Computed values

When diffusion of the pair of substitutional Mo and a vacancy on Al sites in bulk θ-CuAl2 is calculated with RPBE (remark: not checked against measurements), the E$_{mig}$ is 1.21 eV. We ran optB86b-vdW on r2SCAN geometries on Sn$_{i}$ diffusion in hexagonal V$_2$AlC (vanadium aluminium carbide) [P6$_3$/mmc] (remark: not checked against measurements) and found that its activation energy for migration within the (001) plane is 1.33 eV, its upper bound on the migration barrier for three-dimensional diffusion is 7.80 eV and its highest saddle-point energy along the Sn diffusion path relative to bulk Sn is 5.29 eV. We ran PBEsol on r2SCAN geometries on Pt diffusion via vacancies in cubic HfC (hafnium(IV) carbide) [Fm$\bar{3}$m] (replacing hafnium, with a hafnium-site vacancy as its partner) (remark: not checked against measurements; an upper bound; activation energies built on it missed their lab check) and found that its migration energy for three-dimensional diffusion is 6.17 eV and its highest transition-state energy among the impurity hops, referenced to the ground-state impurity–vacancy complex is 4.89 eV. When Cd diffusion via vacancies in cubic NiAl (nickel monoaluminide) [Pm$\bar{3}$m] (replacing aluminum, with an aluminum-site vacancy as its partner) is calculated with RPBE on r2SCAN geometries (remark: not checked against measurements; an upper bound; activation energies built on it missed their lab check), the migration energy for three-dimensional diffusion is 1.89 eV and the highest transition-state energy among the impurity hops, referenced to the ground-state impurity–vacancy complex is 1.50 eV.